Simulation summary

Calculations on the gas-phase ion-pair formation e⁻ + Ta(NtBu)Br2 → Ta(NtBu)Br⁺ + Br⁻ + e⁻ with PBE0-D3(BJ)//ωB97X-D3(BJ) (remark: not checked against measurements) yield a thermochemical threshold energy at 0 K of 8.17 eV.
Calculations on the gas-phase dissociative ionization e⁻ + Hdmpd → (CH3)2CCHC(CH2)2 + H⁺ + 2 e⁻ (parent molecule: 2,4-dimethyl-1,3-pentadiene) with PBE0-D3(BJ)//ωB97X-D3(BJ) yield a thermochemical threshold energy at 0 K of 17.24 eV.
With ωB97M-V//ωB97X-D3(BJ), we obtain for the gas-phase negative-ion formation process MgF + e⁻ → F⁻ + Mg (remark: not checked against measurements) a thermochemical threshold energy at 0 K of 0.92 eV.
With B2GP-PLYP-D3(BJ)//ωB97X-D3(BJ), we obtain for the gas-phase dissociative ionization e⁻ + Mo(PMe3)2 → Mo(PMe3) + PMe3⁺ + 2 e⁻ (remark: not checked against measurements; a ground state's spin is unsure) a thermochemical threshold energy at 0 K of 8.91 eV.
Calculations on the gas-phase dissociative ionization e⁻ + SeHEt → SeEt + H⁺ + 2 e⁻ with B2GP-PLYP-D3(BJ)//ωB97X-D3(BJ) (remark: not checked against measurements) yield a thermochemical threshold energy at 0 K of 16.68 eV.
With B2GP-PLYP-D3(BJ)//ωB97X-D3(BJ), we obtain for the appearance of Cl⁺ from gaseous CuFCl under electron impact (co-products: CuF + 2 e⁻) (remark: not checked against measurements; the double hybrid and the other functionals disagree) a thermochemical threshold energy at 0 K of 15.25 eV.
With CCSD(T)//ωB97X-D3(BJ), we obtain for the appearance of Cl⁺ from gaseous WO2Cl2 under electron impact (co-products: WO2Cl + 2 e⁻) (remark: not checked against measurements; some of this molecule's thresholds have a large triples correction) a thermochemical threshold energy at 0 K of 17.47 eV.
Calculations on the gas-phase dissociative ionization e⁻ + ZnEt(iBu) → ZnEt + iBu⁺ (rearranged) + 2 e⁻ with PBE0-D3(BJ)//ωB97X-D3(BJ) (remark: not checked against measurements) yield a thermochemical threshold energy at 0 K of 9.22 eV.
With ωB97M-V//ωB97X-D3(BJ), we obtain for the gas-phase dissociative ionization e⁻ + Ta(NEt)Cl3 → TaCl3 + NEt⁺ (rearranged) + 2 e⁻ (remark: not checked against measurements; a ground state's spin is unsure; spin-contaminated) a thermochemical threshold energy at 0 K of 12.82 eV.
With r²SCAN-D4//ωB97X-D3(BJ), we obtain for the electron-induced fragmentation of a free SnCl3(NC4H8) molecule into SnCl3 + NC4H8⁺ + 2e⁻ with the ion in a rearranged structure (ligand: pyrrolidino) (remark: not checked against measurements) a thermochemical threshold energy at 0 K of 7.54 eV.
With ωB97M-V//ωB97X-D3(BJ), we obtain for the gas-phase dissociative electron attachment e⁻ + HfCl3(NSi2H6) → HfCl2(NSi2H6)⁻ + Cl (remark: not checked against measurements) a thermochemical threshold energy at 0 K of 3.93 eV.
Calculations on the gas-phase dissociative electron attachment e⁻ + YCl2(SMe) → YCl2⁻ + SMe with B2GP-PLYP-D3(BJ)//ωB97X-D3(BJ) (remark: not checked against measurements) yield a thermochemical threshold energy at 0 K of 2.20 eV.
With B2GP-PLYP-D3(BJ)//ωB97X-D3(BJ), we obtain for the gas-phase dissociative electron attachment e⁻ + CF2=C=CF2 → C3F3 + F⁻ (parent molecule: tetrafluoroallene) (remark: not checked against measurements) a thermochemical threshold energy at 0 K of 1.69 eV.
With CCSD(T)//ωB97X-D3(BJ), we obtain for the appearance of Cl⁺ from gaseous AlCl3(AsH3) under electron impact (co-products: AlCl2(AsH3) + 2 e⁻) (remark: not checked against measurements) a thermochemical threshold energy at 0 K of 18.09 eV.
With r²SCAN-D4//ωB97X-D3(BJ), we obtain for the gas-phase ion-pair dissociation e⁻ + RhH(PF3)3 → Rh(PF3)3⁺ + H⁻ + e⁻ (remark: not checked against measurements) a thermochemical threshold energy at 0 K of 9.79 eV.
With PBE0-D3(BJ)//ωB97X-D3(BJ), we obtain for the gas-phase dissociative ionization e⁻ + GeMeF2 → GeMeF⁺ + F + 2 e⁻ (remark: not checked against measurements) a thermochemical threshold energy at 0 K of 12.78 eV.
With PBE0-D3(BJ)//ωB97X-D3(BJ), we obtain for dissociative electron attachment to gas-phase HfH2F yielding HfHF⁻ + H (remark: not checked against measurements; a structure keeps a stray imaginary mode) a thermochemical threshold energy at 0 K of 2.45 eV.
Calculations on dissociative electron attachment to gas-phase PtBr2(CO)2 yielding PtBr(CO)2⁻ + Br with r²SCAN-D4//ωB97X-D3(BJ) (remark: not checked against measurements) yield a thermochemical threshold energy at 0 K of -0.32 eV.
Calculations on the gas-phase dissociative ionization e⁻ + nBuNH2 → nPr⁺ (rearranged) + CH2NH2 + 2 e⁻ (parent molecule: butylamine) with B2GP-PLYP-D3(BJ)//ωB97X-D3(BJ) (remark: this method's mean absolute error is over its lab check's limit) yield a thermochemical threshold energy at 0 K of 10.51 eV.
With ωB97M-V//ωB97X-D3(BJ), we obtain for the gas-phase dissociative electron attachment e⁻ + FeH2(CO) → FeH(CO)⁻ + H (remark: not checked against measurements; a ground state's spin is unsure; spin-contaminated) a thermochemical threshold energy at 0 K of 1.12 eV.
Calculations on the gas-phase dissociative ionization e⁻ + BCl(OMe) → BCl + OCH3⁺ (rearranged) + 2 e⁻ with PBE0-D3(BJ)//ωB97X-D3(BJ) (remark: not checked against measurements) yield a thermochemical threshold energy at 0 K of 11.63 eV.
With ωB97M-V//ωB97X-D3(BJ), we obtain for the gas-phase dissociative ionization e⁻ + Si(O)MeCl → Si(O)Me⁺ + Cl + 2 e⁻ (remark: not checked against measurements) a thermochemical threshold energy at 0 K of 12.70 eV.
With CCSD(T)//ωB97X-D3(BJ), we obtain for the gas-phase ion-pair formation e⁻ + NbO(NH2)3 → NbO(NH2)2⁺ + NH2⁻ + e⁻ (remark: not checked against measurements; some of this molecule's thresholds have a large triples correction; a structure keeps a stray imaginary mode) a thermochemical threshold energy at 0 K of 10.31 eV.
With PBE0-D3(BJ)//ωB97X-D3(BJ), we obtain for the gas-phase ion-pair formation e⁻ + SiF3(acac) → SiF3⁻ + acac⁺ (rearranged) + e⁻ (acac: acetylacetonato) (remark: not checked against measurements) a thermochemical threshold energy at 0 K of 10.69 eV.
Calculations on electron-impact dissociative attachment of SnH2(SiH3) gas forming SnH(SiH3) and H⁻ with B2GP-PLYP-D3(BJ)//ωB97X-D3(BJ) (remark: not checked against measurements) yield a thermochemical threshold energy at 0 K of 1.54 eV.
Calculations on dissociative electron attachment to gas-phase BOBr yielding BO⁻ + Br with ωB97M-V//ωB97X-D3(BJ) (remark: not checked against measurements) yield a thermochemical threshold energy at 0 K of 1.76 eV.
Calculations on electron-impact dissociative attachment of Ta(CF3)F4 gas forming Ta(CF3)F3 and F⁻ with ωB97M-V//ωB97X-D3(BJ) (remark: not checked against measurements) yield a thermochemical threshold energy at 0 K of 2.61 eV.
Calculations on the gas-phase dissociative ionization e⁻ + PH(NHMe)2 → PH(NHMe)⁺ + NHMe + 2 e⁻ with ωB97M-V//ωB97X-D3(BJ) (remark: not checked against measurements) yield a thermochemical threshold energy at 0 K of 10.06 eV.
With r²SCAN-D4//ωB97X-D3(BJ), we obtain for the gas-phase dissociative electron attachment e⁻ + AlMe(iBu) → Al(iBu) + CH3⁻ (remark: not checked against measurements) a thermochemical threshold energy at 0 K of 2.21 eV.
With r²SCAN-D4//ωB97X-D3(BJ), we obtain for the gas-phase dissociative ionization e⁻ + SnMeBr → SnMe⁺ + Br + 2 e⁻ (remark: not checked against measurements) a thermochemical threshold energy at 0 K of 10.38 eV.
With PBE0-D3(BJ)//ωB97X-D3(BJ), we obtain for dissociative electron capture by gaseous AsH2(CF3) to form the AsH2⁻ anion and neutral CF3 (remark: not checked against measurements) a thermochemical threshold energy at 0 K of 1.43 eV.
Calculations on the appearance of H⁺ from gaseous SiH3I under electron impact (co-products: SiH2I + 2 e⁻) with ωB97M-V//ωB97X-D3(BJ) (remark: not checked against measurements) yield a thermochemical threshold energy at 0 K of 17.28 eV.